Calculated properties

We ran B2GP-PLYP-D3(BJ)//ωB97X-D3(BJ) on the gas-phase dissociation IrCp(NCMe) → IrCp + MeCN (NCMe: acetonitrile) (remark: not checked against measurements) and found that its bond cleavage energy at 0 K is 1.90 eV. When the gas-phase dissociation GeH(OH)2 → Ge(OH)2 + H is calculated with PBE0-D3(BJ)//ωB97X-D3(BJ) (remark: not checked against measurements), the bond cleavage energy at 0 K is 1.10 eV.